{"formula": "hexagonal ZrNi3Be2", "sg": "P-62m", "xc": "r²SCAN", "G [GPa]": 51, "E-modulus [GPa]": 139}
{"formula": "tetragonal EuP2N4", "sg": "I-4", "xc": "PBE", "G [GPa]": 64.5, "E-modulus [GPa]": 166}
{"formula": "Nb2NH", "sg": "P63/mmc", "xc": "r²SCAN", "G [GPa]": 107, "E-modulus [GPa]": 283}
{"formula": "AlTiBO5", "sg": "P21", "xc": "r²SCAN", "G [GPa]": 121, "E-modulus [GPa]": 305}